According to r2SCAN, RbGeBrCl₂ [Pna2₁] has an electronic contribution to the dielectric constant from r2SCAN of 3.14.

At the r2SCAN level, TlAgI2 [I4/mcm] shows an electronic contribution to the dielectric constant from r2SCAN of 6.13.

At the r2SCAN level, barium zinc fluoride (BaZnF₄) [Cmc2₁] shows an electronic contribution to the dielectric constant from r2SCAN of 2.41.

According to r2SCAN, Tl₂SnP₂S₆ [P3̄] has an electronic contribution to the dielectric constant from r2SCAN of 7.86.

At the r2SCAN level, LiLaF₄ [I4₁/a] shows an electronic contribution to the dielectric constant from r2SCAN of 2.32.

At the r2SCAN level, YAlGeO₅ [Pbam] shows an electronic contribution to the dielectric constant from r2SCAN of 3.65.

At the r2SCAN level, K2O2 [P-62m] shows an electronic contribution to the dielectric constant from r2SCAN of 2.46.

At the r2SCAN level, BaBiO₂I [Cmcm] shows an electronic contribution to the dielectric constant from r2SCAN of 4.47.

According to r2SCAN, pyrite-type zinc diselenide has an electronic contribution to the dielectric constant from r2SCAN of 10.36.

At the r2SCAN level, Ba2MgTeO6 [Fm-3m] shows an electronic contribution to the dielectric constant from r2SCAN of 3.75.

At the r2SCAN level, scandium oxyiodide (ScOI) [C2/m] shows an electronic contribution to the dielectric constant from r2SCAN of 4.77.

According to r2SCAN, thallium(I) fluoride (TlF) [Pmmn] has an electronic contribution to the dielectric constant from r2SCAN of 4.32.